Calculated properties

We ran HSE06 hybrid DFT on a C$_\text{P}$ center in gallium(III) phosphide (q = -1) and found that its onsite force constant Φ$_{ii}$ of the carbon atom along any direction is 16.2 eV/Å².